Q: What does PBE+D3 give for tetragonal Si2Sb2O (I4/mmm, #139)?
A: The N(E) within ~0.2 eV of EF is 0.363 states/eV per atom.

Q: What does PBE give for CoNiO2 (R-3m) (-2.4% biaxial strain in the (0001) plane)?
A: The N(E) within ~0.2 eV of EF is 0.560 states/eV per atom, the Fermi-surface average of vF is 1.515 10⁵ m/s, the electron spin polarization in an energy window around EF is -99.81 %, the max. atomic spin moment ms is 2.353 μ_B, the E_strain is 6.784 meV per atom and the ⟨σ∥⟩ (tension positive) is -5.078 GPa.